Calculated properties

Task: estimate the r2SCAN+rVV10 result for a T-phase (P4mm) PbZr0.5Ti0.5O3 (001) layer between two grounded Cr (001) contacts (16 cation planes thick, ending in (Zr,Ti)O2 below and PbO above, ordered alloy, bcc Cr strained to fit the film, abrupt single-domain model, polarized away from the top interface, at the interface that the polarization points away from) (remark: not checked against measurements).
Answer: distance between the film's outermost cation plane and the first electrode plane 2.46 angstrom, electrode rumpling (first atomic layer) 0.42 angstrom, areal charge density σ of the nearer electrode half from Bader analysis 2.89 e/nm², Bader atomic charge averaged over the film's outermost O atoms -1.17 e and max. height of film O above the film's terminating cation layer 0.57 angstrom

Q: What does r2SCAN+rVV10 give for a PbZr0.5Ti0.5O3(001) thin-film capacitor (polar tetragonal P4mm phase) with VN(001) electrodes at zero bias (short circuit) (17 cation planes thick, ending in (Zr,Ti)O2, ordered alloy, rock-salt VN strained to fit the film, abrupt single-domain model, at the interface that the polarization points away from) (remark: not checked against measurements)?
A: The distance between the film's outermost cation plane and the first electrode plane is 2.38 angstrom, the electrode rumpling (first atomic layer) is 0.24 angstrom, the areal charge density σ of the nearer electrode half from Bader analysis is 2.36 e/nm², the Bader atomic charge averaged over the film's outermost O atoms is -1.25 e and the max. height of film O above the film's terminating cation layer is 0.38 angstrom.